At the r2SCAN level, Sc2Sb [P4/nmm] shows an ε2 at 3 eV excluding the intraband (Drude) term of 12 and an ε2 at 5 eV excluding the intraband (Drude) term of 8.2.